Calculated properties

| formula | space group | system | functional | remark | work function φ [eV] |
|---|---|---|---|---|---|
| (10-11) Au2AgSn4 surface | R-3m, rhombohedral | 3.9 Å thick layer | LDA | - | 4.53 |
| (10-10) BaCu2Si surface | P63/mmc, hexagonal | 10.7 Å thick layer | LDA | - | 2.42 |
| (100) Hf4RuRh3 surface | I4/mmm, tetragonal | 9.0 Å thick layer | HISS | - | 4.32 |
| (100) W2RuNi surface | I4/mmm, tetragonal | 7.6 Å thick layer | r2SCAN | - | 4.61 |
| Zr3Ag5 | - | film, in (110) orientation,, thickness ~7 Å, Au replacing the outermost Ag atoms | HSE06 | - | 4.20 |
| (11-20) TiAuAl surface | P-6m2, hexagonal | 6.5 Å thick layer | rev-vdW-DF2 | - | 4.80 |
| (0001) Sc2Pd2Sn surface | R-3m, rhombohedral | 14.7 Å thick layer | r2SCAN | - | 3.02 |
| (110) Mg3VRh4 surface | P4/mmm, tetragonal | 6.5 Å thick layer | PBEsol | - | 4.51 |
| (100) ordered Ta0.5Nb1.5C surface | Pmn21, orthorhombic | 4.6 Å thick layer | HSE06 | - | 3.47 |
| AuSn4 | - | film, in (001) orientation,, thickness ~10 Å, Sb replacing the outermost Sn atoms | r2SCAN | - | 4.30 |
| (10-10) Nb2NiAl3 surface | P63/mmc, hexagonal | 4.4 Å thick layer | HSE06 | - | 4.14 |
| (001) LaAu4 surface | I4/mmm, tetragonal | 9.7 Å thick layer | PBEsol | - | 3.90 |
| (100) SrBe2PAs surface | I4mm, tetragonal | 5.6 Å thick layer | LDA | doubtful: the cells may differ in a second way, such as a distortion that only some of them made, so their differences needn't come from the stated change | 4.14 |
| Ag2CuIn4 | C2/m | (001) surface, 10.8 Å film | LDA | - | 4.29 |
| (11-20) Sc2AsS surface | R-3m, rhombohedral | 3.7 Å thick layer | r2SCAN+D3(BJ)-ATM | - | 3.33 |
| Np2Pt2In | P4/mbm | (100) surface, 7.6 Å film | r2SCAN | not the ground state | 3.15 |
| (111) L12 Pd3Cu surface | - | 11.0 Å thick layer | PBEsol | - | 5.26 |
| (10-10) ZrNiGe surface | P63mc, hexagonal | 14.1 Å thick layer | PBEsol | - | 4.84 |
| (110) ZrPtPdIn surface | F-43m, cubic | 6.9 Å thick layer | PBEsol | - | 4.16 |
| Fe2Te | P-3m1 | sheet, 1 layer | HSE06+D3(BJ) | doubtful | 4.09 |
| (100) Mn2Zn5 surface | C2/c, monoclinic | 11.7 Å thick layer | PBEsol | not the ground state | 4.28 |
| (010) Ag6ZnGa5 surface | C2/m, monoclinic | 4.4 Å thick layer | GAM | - | 4.34 |
| (110) Sc8AgGa2 surface | C2/m, monoclinic | 8.9 Å thick layer | LDA | - | 3.35 |
| (110) PdNiSb surface | F-43m, cubic | 6.2 Å thick layer | PBEsol | - | 4.78 |